(001) silicon with HfO2 over a nitrogen-containing SiO2 interlayer, model's 3 Hf atoms bonded to five O and one N in the amorphous HfO2 in a stack by PBEsol on HSE06 geometries (remark: atoms' shifts narrowly missed their lab check; one small model of the interface; the frozen core made Hf's shifts 21% too large in test molecules) -> average initial-state Hf 4f core-level shift relative to the mean binding energy inside the amorphous HfO2 -0.09 eV, minimum Hf 4f binding energy shift without final-state screening, measured from the average line inside the amorphous HfO2 -0.48 eV, maximum initial-state Hf 4f core-level shift relative to the mean line inside the amorphous HfO2 0.36 eV
W diffusion along the Σ3 (110) twist grain boundary in bcc Mo by RPBE (remark: the same calculation in r2SCAN missed its lab check) -> E_segr vs the solute in its ground-state site in bulk Mo (<0 = bound) 0.01 eV
amorphous gallium zinc oxide with an atomic Ga:Zn ratio of 1:2, O atom (neighbours Zn at 1.93 Å (which has 4 O), Zn at 1.98 Å (4 O), Zn at 2.00 Å (4 O), Zn at 2.02 Å (4 O); 3.18 Å from the defect) at an O vacancy (charge +1; the missing O was bonded to 1 Ga and 2 Zn; nearest metals Ga at 1.6 Å, Zn at 1.9 Å, Zn at 2.1 Å, Ga at 2.9 Å and Zn at 3.4 Å) by LAK on r2SCAN geometries (remark: a learned potential made the glass; this form is never the stable one in HSE06) -> s-orbital spin population in the atom's PAW sphere 0.003 electrons, p-orbital spin population in the atom's PAW sphere 0.047 electrons
wurtzite GaN (P63mc), complex formed by manganese at the gallium position and magnesium at the gallium position, charge +1, spin 1, about Cs symmetry, nucleus: Ga with 4 N at 1.92 to 2.03 Å, 3.2 Å from the atom with the most spin, mean of 2 alike by HSE06 hybrid DFT (remark: the isotropic part lacks core polarization) -> ⁶⁹Ga A-tensor eigenvalue of least magnitude 24.3 MHz, gallium-69 hyperfine parameter along the principal axis of second-strongest coupling 24.6 MHz, ⁶⁹Ga principal hyperfine coupling constant (largest in magnitude) 29.9 MHz
3C-SiC (F-43m) with S on 1.56% of the Si sites (7.6×10²⁰ cm⁻³), periodic array of neutral dopants, at the undoped r2SCAN lattice, site symmetry -43m, no spin-orbit coupling by HSE06 on r2SCAN geometries (remark: this method missed its lab check; another form is close in energy, and other methods may prefer it) -> theoretical bandgap shift upon doping, measured between the host-like band edges -0.097 eV
RhAl (Pm-3m), Sb on Al's site, rich limits set by the pure elements or spontaneous vacancies, ignoring other compounds by PBEsol on r2SCAN geometries (remark: not checked against measurements) -> defect formation energy of dissolved Sb, Rh-rich chemical potentials, bulk Sb reference 0.91 eV, defect formation energy of dissolved Sb, Al-rich chemical potentials, bulk Sb reference 2.84 eV
reaction [Cr(C2H6O7P2)(H2O)4]⁺(aq) ⇌ [Cr(C2H5O7P2)(H2O)4](aq) + H⁺(aq), ligand, in any protonation state: 1-hydroxyethane-1,1-diphosphonate by PBE0-D3(BJ)/SMD//B3LYP-D4 with 12 explicit outer waters (remark: the same calculation in ωB97M-V/SMD missed its lab check; the method's mean absolute error on like measurements is 2.2 log units) -> acidity constant pK_a at 25 °C 4.4
amorphous In-Zn oxide (In:Zn = 1:2), Zn atom (bonded to 5 O at 2.04 to 2.25 Å), defect-free, quenched sample 7 by LAK on r2SCAN geometries (remark: such values missed their lab check; a learned potential made the glass) -> ⁶⁷Zn NQCC (C_Q) 13.5 MHz
CH3CCHC adsorbed on Al/Cu-terminated θ-CuAl2(101) by optB88-vdW//rev-vdW-DF2 (remark: the same calculation in rev-vdW-DF2 missed its lab check) -> formation energy (reference species: CH4(g), H2(g)) 4.49 eV
InAl3As4 (P-43m), K on In's site, an ordered alloy by DD-RSH-CAM (remark: not converged with the cell's size; a charge may not be stable) -> (2+/1+) CTL above the VBM 0.00 eV, (2+/1+) CTL below the CBM 2.25 eV
β-Si3N4(0001) with 6.0 NH2 and 6.0 NH per nm², reaction N-H* + Pt(MeCp)Me3 → N-Pt(MeCp)Me2* + CH4 (first ligand exchange), 1.50 nm² cell by HSE06-D3(BJ)//r2SCAN+rVV10 (remark: r2SCAN+rVV10 missed its lab check on barriers) -> activation energy E_a measured from the adsorbed state 2.13 eV, energy of the transition state with respect to the infinitely separated reactants 1.43 eV, reverse activation barrier E_a,r with respect to the adsorbed products 1.26 eV, overall activation energy (maximum energy increase from any state to any later state, including desorption) 2.13 eV
WC (P-6m2), free-standing 1.28 nm thick (0001) film, 9 atomic layers, both faces W-terminated, with 6.8 H atoms/nm² adsorbed in an ordered layer on the top face by r2SCAN meta-GGA (remark: not checked against measurements) -> hydrogen adsorption energy ΔE_ads per adatom (referenced to ½ H2, negative if favorable, without zero-point correction) -0.81 eV
polar orthorhombic (Pca21) ZrO2 with Er on 6.25% of the cation sites and compensating vacancies on 1.56% of the O sites, (001) film at -2% biaxial strain, one quasi-random Zr30Er2O63 cell, uniform polarization reversal with oxygen crossing the cation planes, through Pbcm by GGA-PBEsol (remark: not checked against measurements) -> transition-state energy for polarization switching, relative to the initial polar state 121.6 meV per formula unit, energy difference between the reversed and initial states at fixed dopant positions 1.8 meV per formula unit, half of the polarisation reversal 2P_s along the c-axis 65.8 μC/cm²
CH2C(O)CHC(CH)O adsorbate on the Al/Ru-terminated RuAl(110) facet by RPBE//rev-vdW-DF2 (remark: the same calculation in rev-vdW-DF2 missed its lab check) -> formation energy referenced to gas-phase CH4, H2O and H2 7.27 eV
gaseous BMe2(OAc), name: (acetato)dimethylborane by binary-encounter-Bethe (BEB) theory on G0W0 levels//ωB97X-D3(BJ) (remark: not checked against measurements) -> total ionisation cross section σ_ion for 100 eV electrons 15.6 Å², total ionisation cross section σ_ion for 200 eV electrons 12.7 Å², total ionisation cross section σ_ion for 500 eV electrons 7.57 Å², total ionisation cross section σ_ion for 1000 eV electrons 4.63 Å²
the second transition state in the aqueous cleavage of the Si-O bond of Si(CF3)(OH)2-OSiH3 (a cluster model of a low-k film or a silane's monolayer) by F⁻, 3 further explicit waters, etchant at 1 mol/L, associative path; at this point: Si-O breaks by ωB97M-V/SMD//B3LYP-D4 -> Wiberg index of the scissile Si–O bond to the leaving group 0.11, partial charge on the central Si from IAO population analysis 1.81 e, partial charge on the leaving oxygen from intrinsic atomic orbital analysis -1.04 e
amorphous indium zinc oxide with an atomic In:Zn ratio of 5:1, Zn atom (bonded to 4 O; 3.51 Å from the defect) at interstitial H (charge -1; as a hydroxyl; nearest metals Zn at 2.3 Å, Zn at 2.6 Å, In at 2.7 Å, In at 2.7 Å and In at 3.0 Å) by HSE06 on r2SCAN geometries (remark: such values missed their lab check; a learned potential made the glass; it may ionize in a larger cell; metals trap two of the electrons, and in HSE06 such forms are almost never as stable as charge +1; includes a lasting rearrangement of the glass) -> ⁶⁷Zn NQCC (C_Q) -23.9 MHz
ordered Hf0.5Zr0.5O2 (Pc), complex formed by silicon at the hafnium position and aluminum at the zirconium position, polar orthorhombic phase, Hf and Zr in alternate (001) planes, charge 0, spin 1/2, about C1 symmetry, nucleus: Al with 6 O at 1.91 to 2.12 Å, part of the defect, 4.34 Å from the atom with the most spin by PBEsol on HSE06 geometries (remark: a lower, rearranged state exists) -> ²⁷Al nuclear quadrupole coupling constant (NQCC) 3.25 MHz, spin density integrated over the atom's Voronoi cell 0.000 electrons
cubic Y2O3 (Ia-3), Zn on Y's site, on the Y site with 6 O neighbours at a mean 2.28 Å, net spin 3 μB at charge +2 and 2 μB at charge +1, in a metastable form at charge +1 by DD-r2SCAN (remark: the same atoms are lower as another defect; the spin is unsure) -> mass-weighted structural difference ΔQ = (Σ m_i ΔR_i²)^½ between charge states +2 and +1 4.19 amu^½ Å, maximum ionic displacement between the +2 and +1 charge states 0.36 Å
alpha-Al2O3 (R-3c), interstitial iridium atom, charge -2, spin 1/2, about C1 symmetry, nucleus: Al with 5 O at 1.80 to 2.20 Å, 2.29 Å from the atom with the most spin by PBEsol on HSE06 geometries (remark: a lower, rearranged state exists; the isotropic part lacks core polarization) -> ²⁷Al isotropic hyperfine coupling constant 28.5 MHz, ²⁷Al dipolar hyperfine coupling b (A_∥ = a_iso + 2b) 3.22 MHz
oxygen vacancy in a stack of (001)-oriented monoclinic HfO2 between two Ti3AlC(001) electrodes, 6.7 Å from the electrode's outer plane at interface 2, in the monoclinic HfO2, at a site bonded to 4 Hf, 7.5×10¹³ per cm² by r2SCAN meta-GGA (remark: one site in one model) -> formal charge state of the defect at the electrode's E_F 0.00 e, Bader electron transfer from the defect to the electrode 0.02, smallest Hf-Hf separation across the vacancy 3.39 Å
zinc-blende CdS, gold at the cadmium position by DD-RSH-CAM (remark: this method missed its lab check on levels) -> zero-phonon line for electron capture in charge state 0 1.46 eV, relaxation energy for electron capture in charge state 0 0.43 eV, ⟨ħω⟩ (e⁻ capture, initial q = 0) 27 meV, classical barrier for nonradiative electron capture in the 0 charge state 0.62 eV, peak emission energy E_em for electron capture at charge 0 (if radiative) 1.03 eV, emission bandwidth at room temperature for electron capture by a center of charge 0 0.37 eV
Ti5Si3 (P63/mcm), fluorine diffusing interstitially by PBEsol on rescaled r2SCAN geometries (remark: not checked against measurements) -> E_m along [001] (no ZPE) 1.80 eV, migration energy E_m along [001] including r2SCAN ZPE 1.80 eV
Ag at the Σ13 (31-40)[0001] symmetric tilt grain boundary in hcp Ru, substituting for Ru 2.2 Å from the boundary plane, one solute atom per 0.83 nm² by r2SCAN meta-GGA (remark: this method missed its lab check) -> E_seg relative to a substitutional site in bulk Ru (negative if bound) -0.59 eV